DFT results

Crystal, Symmetry, System, Functional, Remark, Result
zinc scandium selenide ZnScSe2, P4/mmm, -, PBEsol, -, orientationally averaged ρλ figure of merit 13.89 10⁻¹⁶ Ω m²; (ρλ)_ab 12.57 10⁻¹⁶ Ω m²; ρλ along the c-axis 17.57 10⁻¹⁶ Ω m²; Poisson's ratio ν_H in the Hill approximation 0.323; polycrystalline longitudinal elastic wave velocity v_l 4.636 km/s; aggregate shear-wave velocity V_S 2.369 km/s
nickel silver nitride Ni3AgN, Pm-3m, -, PBEsol+DMFT, -, long-time d-shell moment in the paramagnet (maximum over sites) 0.254 Bohr magnetons; max. instantaneous d moment 1.057 Bohr magnetons; m*/m_band 1.811
intermetallic Fe2CoMn2Ni, P4mm, using the Fe2CoPt2Ni cell parameters, PBEsol, doubtful; without LO-TO splitting, ω_max(Γ) 218 1/cm
intermetallic NiCu4, I4/m, (001) in-plane biaxial strain of +1.2%, r2SCAN, without LO-TO splitting, ω_max(Γ) 241 1/cm
ZrSi2C3, Imm2, on the lattice of TiSi2C3, PBEsol, without LO-TO splitting, ω_max(Γ) 867 1/cm
sodium silver zirconium selenide NaAg3ZrSe4, P-43m, -, AK13, -, hole effective mass (harmonic mean over directions) 0.916 m₀
intermetallic TiAg2Ga, P6_3/mmc, -, HSE06, -, formation energy per atom 0.12 eV per atom
intermetallic ZnRh3, I4/mmm, -, optB88-vdW, -, atomic volume 14.0 Å3/atom
molybdenum nitride Mo4N3, Cmmm, -, PET-OMAD-S (machine-learned potential), -, atomic volume 10.6 Å3/atom
silver zinc indium sulfide AgZn3InS5, P1, -, r2SCAN, without LO-TO splitting, ω_max(Γ) 346 1/cm
rubidium copper gold carbide Rb2CuAuC4, Pmmm, -, HSE06, -, longest C–neighbour distance in the first coordination sphere 1.241 Å
t-Se, -, "under biaxial strain of -2.25% in the (10-10) plane, other dimensions fixed", vdW-DF2, -, E_strained − E_unstrained 6.215 meV per atom; mean biaxial stress (tension positive) -1.437 GPa
gold aluminum sulfide AuAlS2, I-42d, -, PET-OMat-S+D3(BJ) (machine-learned potential), -, frequency of the lowest Γ-point optical mode (negative values denote imaginary frequencies) -34.12 1/cm
lanthanum cobalt nickel arsenide LaCoNiAs2, I-4m2, uniaxial [001] strain of -3%, LDA, -, net spin moment 0.05 μ_B/atom
Mg3RhGa2, Immm, +2% uniaxial strain along [100], r2SCAN, -, electronic DOS in a window of about ±0.2 eV centered on the Fermi energy 0.425 states/eV per atom
RbKNaBi, F-43m, -, HSE06, -, atomic volume 36.6 Å3/atom
Ni5Tl, Cmmm, -, HISS, doubtful: the cell isn't fully relaxed, electronic DOS in a window of about ±0.2 eV centered on the Fermi energy 0.263 states/eV per atom; spin polarization near the Fermi level -20.48 %; maximum local spin moment 0.991 Bohr magnetons
Sc2IrGa, Fm-3m, -, PBEsol, -, atomic volume 17.2 Å3/atom
Ta2Nb3Ge, R-3m, -, HSE06, -, calculated bandgap 0.00 eV
cobalt zirconium germanide Co2ZrGe2, I4/mmm, (110) in-plane biaxial strain of -1.6%, HSE06, -, frequency of the lowest Γ-point optical mode (negative values denote imaginary frequencies) 149.6 1/cm
RbScGeBr6, P312, -, PET-OMat-S (machine-learned potential), -, frequency of the lowest Γ-point optical mode (negative values denote imaginary frequencies) 23.12 1/cm
titanium indium silicide Ti6InSi, P-6m2, -, MS2, -, atomic volume 16.6 Å3/atom
scandium gold telluride ScAuTe2, R-3m, -, SevenNet-0 (machine-learned potential), -, bulk elastic modulus 38 GPa
cesium lithium arsenide CsLi2As, R-3m, -, PET-MAD-S 1.6 (machine-learned potential), -, bulk elastic modulus 20 GPa